Simulation summary

PdS (P4₂/mmc, No. 131), (101)-oriented surface, 12.1 Å thick by GGA-PBEsol => E_vac − E_CBM 5.37 eV
Bi₃Sn₄In₄Sb (P-43m, No. 215) by rMS-RPBEl => ΔEf 0.09 eV per atom
MgZr2Au3 (P4/mmm), (101) surface, 11.9 Å film by HSE06 hybrid DFT => workfunction 3.89 eV
Mo₅NbTi₂ (I4/mmm, No. 139) by r2SCAN meta-GGA => density of electronic states g(E) within roughly 0.4 eV on either side of the Fermi level 0.988 states/eV per atom
AlNi₄Ca₂Si₃ (C222, No. 21), Pb substitutional on Si (Pb_Si) (4-fold site), 1 out of 9 by HSE06 hybrid DFT (remark: doubtful: the cells may differ in a second way, such as a distortion that only some of them made, so their differences needn't come from the stated change) => ΔE_sub 1.11 eV
LaK₂RbI₆ (R3, No. 146), neutral I vacancy (V_I) (site 2 of 2), vs. pure elements, 30 atoms/cell by r2SCAN+D4 (remark: doubtful: it includes the strain energy of another functional's geometry) => ΔEf 3.85 eV
Al₃GaP₂As₂ (P-4m2, No. 115) by HSE06 hybrid DFT => calculated largest energy gap near the Fermi level 2.187 eV, calculated energy gap between occupied and unoccupied states 2.187 eV
LaYGa2 (P4/mmm), (110) surface, 15.3 Å film by r2SCAN+SOC => workfunction 3.21 eV
Zn₂La₃ (I4/mmm, No. 139), (101)-oriented surface, 7.3 Å thick by CHGNet 0.3.0 (machine-learned potential) => E_surf 0.60 J m⁻²
V₂MnBaLi₂O₈ (P-3, No. 147), neutral O vacancy (Vac_O) (4-fold site), 42-atom simulation cell by EV93 => total spin moment ms of the cell 15 μ_B, largest single-site spin moment (m_max) 4.403 μ_B
CdHg2Zn2Se5 (Imm2) by DFT-LDA => ΔEf -0.44 eV per atom
Sc5Pt4Zn (P4/mmm), (110) surface, 9.4 Å film by r2SCAN meta-GGA => mean nearest-neighbour distance 2.743 angstrom, z_max − z_min of the slab's atomic positions 7.164 angstrom, separation of the closest pair of atoms 2.647 angstrom
Ga₆Hf₁₀C (P-31m, No. 162), neutral Ga interstitial (Gaᵢ), 34-atom simulation cell by r2SCAN+SOC => density of electronic states g(E) within roughly 0.4 eV on either side of the Fermi level 0.628 states/eV per atom
Ni₄Pt₅ (I4/mmm, No. 139), (110)-oriented surface, 11.3 Å thick by PET-OMat-S (machine-learned potential) => E_surf 1.96 J m⁻²
ZnAgMg₂Ba (I4mm, No. 107), (100)-oriented surface, 9.1 Å thick by r2SCAN meta-GGA => workfunction 3.10 eV
WY₃O₇ (C222₁, No. 20), neutral O vacancy (V_O) (site 2 of 5), vs. pure elements, 44 atoms/cell by GGA-PBEsol => ΔEf 2.68 eV
BaSrGe2N4 (I-4) by SCAN (remark: doubtful: it includes the strain energy of another functional's geometry) => ΔEf -0.62 eV per atom
Zr2CoGa (P21/m), (010) surface, 11.3 Å film by HSE06 hybrid DFT => workfunction 3.89 eV
AlAgSTe (Cc, No. 9) by GGA-PBEsol => ΔEf -0.50 eV per atom
HfVO4 (P21/c), (001) surface, 14.6 Å film by HSE06 hybrid DFT (remark: doubtful: it includes the strain energy of another functional's geometry) => E_surf 1.02 J m⁻²
BiAgAuSe₃ (P2₁/m, No. 11) by r2SCAN meta-GGA => density of electronic states g(E) within roughly 0.4 eV on either side of the Fermi level 0.376 states/eV per atom
Ga₂ZnPt₂ (P4/mbm, No. 127), (100)-oriented surface, 3.5 Å thick by r2SCAN+SOC => workfunction 4.57 eV
Zn₂MgP₂ (P-3m1, No. 164), (11-20)-oriented surface, 3.9 Å thick by r2SCAN meta-GGA => calculated energy band gap 1.85 eV
ScCuIn (P-62m) by r2SCAN meta-GGA => average volume per atom 18.4 Å^3/atom